Calculated properties

CuAuHgSiSe4 [I-4] | HISS (remark: doubtful: the cell and its end members may not have kept one structure) | enthalpy of mixing ΔH_mix from the I-42m end members Cu2HgSiSe4 and Au2HgSiSe4 -1.853 meV per atom